CaIrSb (Pnma), 121Sb Mössbauer spectrum
functional: r2SCAN
Sb isomer shift δ (vs. InSb): 2.04 mm/s
nuclear quadrupole coupling constant of antimony: -5.05 mm/s
EFG tensor eigenvalue V$_{zz}$ for Sb: 11.5 ×10²¹ V/m²
EFG asymmetry parameter η at the Sb site: 0.00